[r2SCAN + Boltzmann transport] bcc Mo(211) with one adsorbed S atom per cell, 146 Å² surface cell (remark: this method missed its lab check): 1 - p (0 for a specular surface) = 0.534, one surface's contribution to (ρ − ρ_0)d in a thick film, averaged over all current directions = 6.13 μΩ cm nm, Δρ·d per surface, thick-film limit, I ∥ [1-1-1] = 5.30 μΩ cm nm, Δρ·d per surface, thick-film limit, I ∥ [01-1] = 6.96 μΩ cm nm, σ_diff per defect = 22.1 Å², resistivity-thickness product increment from surface defects, per unit areal density (1 nm⁻²), referenced to the clean surface = 2.53 μΩ cm nm
[r²SCAN] amorphous InGaZnO4 of low density (4.75 g/cm³), Zn atom (bonded to 3 O; to 4 O without the defect; 2.31 Å from the defect) at an O vacancy holding one H (charge -1; as H on metal; the missing O was bonded to 1 In and 3 Zn; nearest metals Zn at 1.7 Å, In at 2.0 Å, Zn at 2.3 Å, Zn at 3.1 Å and Zn at 3.2 Å) (remark: such values missed their lab check; a learned potential made the glass; it may ionize in a larger cell; metals trap two of the electrons, and in HSE06 such forms are almost never as stable as charge +1; the sign means little, as η is near 1): ⁶⁷Zn quadrupolar coupling constant C_Q = -41.3 MHz, η (EFG) = 0.97
[HISS] SiO2/Si(001) (model 3), Si dangling bond (backed by three Si, a centre of the Pb family) with added OH near the interface, at a depth of 0.9 Å in the Si from interface 1 (remark: one site in one model; the site was built around H, so may be tight; a lower structure may be missing; includes a wider rearrangement of the stack; not checked against measurements): OH binding energy (positive = bound) vs. the free radical, charge state 0 before and after = 5.28 eV, binding energy (positive if bound) relative to a free OH radical (Fermi level at the VBM of Si) = 5.21 eV, binding energy (positive if bound) relative to a free OH radical (Fermi level at mid-gap of Si) = 5.28 eV, binding energy (positive if bound) relative to a free OH radical (Fermi level at the CBM of Si) = 5.07 eV
[ωB97M-V//r2SCAN+rVV10] SiMe3F adsorbed on amorphous Al2O3 with 7.2 OH per nm², coverage 0.90 per nm², intact (remark: not checked against measurements; one small patch, and a learned potential made the glass; the surface is metastable, as it has a lower form): E_ad (negative values indicate attraction to the surface) = -0.87 eV
[a collision-limit estimate on ωB97M(2)//PBE0-D3(BJ)] gas-phase reaction SiH2(AsH3) → SiH2 + AsH3 (remark: not checked against measurements; a species has a lower, rearranged form): log10 k_∞ (s⁻¹), upper bound, 200 °C = 8.2, log10 k_∞ (s⁻¹), upper bound, 300 °C = 9.7, log10 k_∞ (s⁻¹), upper bound, 400 °C = 10.6
[PBEsol on r2SCAN+rVV10 geometries] (11-20) 180° domain wall in wurtzite Al0.250In0.750N, armchair domain wall, single random-alloy snapshot (240 sites) (remark: not checked against measurements): domain wall formation energy per unit area = 251 mJ/m², mean DW migration barrier, planar wall, per step = 253 mJ/m²
[r²SCAN] Ru_i in amorphous Ta2N, relaxation started from the biggest holes in the network, averaged over sites (remark: a learned potential made the glass): Q_B(Ru) at the TS of the lowest-E_a hop = -0.94 e, volume assigned to ruthenium by Bader partitioning at the transition state of the lowest-activation-energy hop = 19.7 Å³, magnetic moment of Ru at the saddle point of the lowest-barrier hop = 0.0 μB, closest-atom distance from Ru at the transition state of the lowest-barrier diffusion hop = 2.23 Å
[HSE06//r2SCAN+rVV10] β-Si3N4(0001) with 6.0 F and 6.0 NH per nm², after adsorbing 0.7 HF per nm², 1.50 nm² cell: ΔE_vac vs. the unmodified surface (referenced to the potential deep in the slab) = 0.10 eV
[PBE0-D3(BJ)/SMD//B3LYP-D4] the aqueous cleavage of the Si-C bond of Si(OSiH3)3-CH3 (a cluster model of a low-k organosilicate) by H3PO4, 3 further explicit waters, etchant at 1 mol/L, direct path with no adduct (remark: this method missed its lab check; the change with temperature is unreliable): log10 of the pseudo-first-order Eyring rate constant per bond in s⁻¹ at 80 °C and 1 mol/L etchant = -16.6, log10 of the pseudo-first-order Eyring rate constant per bond in s⁻¹ at 160 °C and 1 mol/L etchant = -13.3
[HSE] an O vacancy near the interface of SiO2 on Si0.5Ge0.5(001) strained to Si, 2.7 Å into the amorphous SiO2 from interface 1, at a site bonded to 2 Si, Fermi level at the VBM of Si0.5Ge0.5, against O2 molecules (remark: one site in one model; not checked against measurements): defect formation energy in charge state +1 = 8.59 eV, defect formation energy in charge state 0 = 5.45 eV
[ωB97M-V//ωB97X-D3(BJ)] ion-pair production in the gas phase (e + ZrCl2(NH2)2 → ZrCl2(NH2)⁺ + NH2⁻ + e) (remark: not checked against measurements): E_th (thermochemical, 0 K) = 10.70 eV
[BEEF-vdW on rescaled rev-vdW-DF2 geometries] F absorbed interstitially just under the (111) surface of Rh, F coverage 10.6 atoms/nm² (6 per cell), most weakly bound atom at its most stable site 2.15–4.3 Å below the surface, the rest staying adsorbed (remark: the same calculation in rev-vdW-DF2 missed its lab check on pure metals; metastable, as a structure with a displaced host atom lies lower): ΔE relative to on-surface F = 4.27 eV
[r2SCAN molecular dynamics] bare W(110) slab, one impact of a neutral 5 eV Cl atom, perpendicular incidence, nominal impact point 0.1 Å from the topmost W, incidence axis 0.10 Å from W in the top layer and 1.48 Å from W 2.1 Å below that layer, T_s = 0 K, depth zero at the host's topmost atom and increasing into the bulk (remark: one trajectory, not a mean): E_kin,slab(t = 1.3 fs) = 0.00 eV, E_kin,slab(t = 11.5 fs) = 0.01 eV, E_kin,slab(t = 21 fs) = 0.04 eV, E_kin,slab(t = 33.6 fs) = 0.60 eV, E_kin,slab(t = 37.1 fs) = 1.66 eV, E_kin,slab(t = 50.1 fs) = 2.51 eV
[r²SCAN] extra Rb atom in OSG (SiCOH) in which one quarter of the bridges are CH2, charge state q = +1, arithmetic mean over cells (remark: the glass is a bond-switching model): QTAIM charge of Rb at the transition state of migration = 0.90 e, total spin moment at the transition state (TS) of the hop = 0 μB, d_NN(Rb) at the migration transition state = 2.46 Å, deformation energy of the glass at the diffusion transition state = 0.81 eV
[r²SCAN] 4H-carborundum, cobalt on the silicon site, ground-state configuration in each charge state (remark: the spin is unsure; not checked against measurements): (−/2−) level relative to the valence band maximum = 1.66 eV, pressure coefficient of ε(-1/-2) − E_V = 7 meV/GPa, pressure coefficient of the energy separation from the (-1/-2) level up to the CBM = -4 meV/GPa
[rev-vdW-DF2] H absorbed interstitially just under the (0001) surface of Ru, weakest-bound H at 10.5 atoms/nm² (6/cell), most stable subsurface site at depth ≤ 2.15 Å, others still adsorbed: vertical offset of H above the highest atoms of the clean substrate = -0.75 Å, nearest-neighbor H–Ru distance = 1.82 Å, nearest-neighbor H–H distance between this atom and the rest of the layer = 2.40 Å, Bader charge of the hydrogen atom = -0.17 e
[HSE] dangling bond on an In atom bonded to two P and one O, close to the interface of In-terminated InP(001) with Al2O3, 0.4 Å into the InP from interface 1, the upper cation-terminated (001) face of InP against Al2O3, Fermi level at the VBM of InP, against H2 molecules (remark: one site in one model; not checked against measurements): defect formation energy with the hydrogen-passivated site as the starting structure, charge 0 = 0.50 eV, defect formation energy with the hydrogen-passivated site as the starting structure, charge -1 = 1.93 eV
[r2SCAN-D4//ωB97X-D3(BJ)] metathesis reaction SiF4 + Si2H6 → SiHF3 + SiH3SiH2F in the gas phase (remark: not checked against measurements): ΔH‡(298 K) relative to separated reactants on the singlet surface = 162.4 kJ mol⁻¹
[rev-vdW-DF2 with HSE06 band edges] tetragonal hafnium(IV) silicate (No. 141), germanium on the silicon site, atoms exchanged with reservoirs of the pure elements (remark: not checked against measurements): formation energy with the Fermi level at midgap = 4.05 eV, thermodynamically stable charge state at E_F = E_VBM + E_g/2 = 0.00 e
[r2SCAN+rVV10] bare C54-TiSi2(001), reaction MoCl5 → MoCl4* + Cl* at a full inhibitor layer of aniline (bound by aniline → C6H6N* + H*; 4.5 per nm²), 1.57 nm² cell (remark: not checked against measurements; other bonds change too; the inhibitors move aside, over an unknown barrier; the slab has a lower form): energy change of reaction from isolated reactants to adsorbed products = -0.26 eV
[LDA on r2SCAN+rVV10 geometries] isolated slab with 6 metal-atom layers built from bulk non-polar Pbcn HfO2 in the (100) orientation, indexed with a = 4.9 Å, b = 5.7 Å, c = 5.2 Å, slab cell relaxed in plane, per-area values normalized to the as-cut area, no adsorbates (remark: not checked against measurements): surface energy γ (mean of both faces) = 2.10 J/m^2, energy difference E − E_m (m: bulk monoclinic P21/c phase) = 834.3 meV per cation, energy of the uncleaved crystal above the bulk monoclinic phase (space group P21/c) = 184.9 meV per cation, magnitude of the vacuum-level step across the film = 0.00 eV
[harmonic transition-state theory on RPBE//rev-vdW-DF2] reaction Cu(Me-amd)* → Cu* + Me-amd* on Cu(111), Me-amd: N,N'-dimethylacetamidinate (remark: the saddle has no imaginary mode on a rigid slab): 200 °C forward rate constant, log10(k/s⁻¹) = 11.5, 300 °C forward rate constant, log10(k/s⁻¹) = 11.7, 400 °C forward rate constant, log10(k/s⁻¹) = 11.9, log10 of the reverse rate constant in s⁻¹ at 300 °C, per site at unit coverages = 10.5, log10 of the reactive sticking coefficient at 300 °C = 0.0
[GGA-PBEsol] Mg/Hf co-substituted wurtzite GaN with cation-site fractions of 16.7% Mg and 16.7% Hf, no applied stress, one SQS realization with cell contents Ga32Mg8Hf8N48 (remark: not checked against measurements): k_t^2 = 8.5 %
[PBE0-D3(BJ)/SMD//B3LYP-D4] aqueous Ge-O scission with OH⁻ as the etching species (GeCl(OH)2-OGeH3 cluster for GeO2), microsolvated by 3 extra waters, 1 mol/L etchant, associative route (remark: this method missed its lab check): ΔG of the reactant complex vs. separated reactants (25 °C) = -17.4 kJ mol⁻¹, G_rel of the 1st TS (Ge–O formation with 2-fold H transfer, 25 °C, separated reactants as reference) = 18.1 kJ mol⁻¹, Gibbs energy change from the separated reactants to the first intermediate (adduct) at 25 °C = -38.9 kJ mol⁻¹, ΔG‡ of TS2 (2 H transfers) measured from the separated reactants at 25 °C = 12.6 kJ mol⁻¹, ΔG of the second intermediate vs. separated reactants (adduct, 25 °C) = 10.4 kJ mol⁻¹, Gibbs energy ΔG of the Ge–O bond-breaking transition state TS3 at 25 °C referenced to infinitely separated reactants = 17.6 kJ mol⁻¹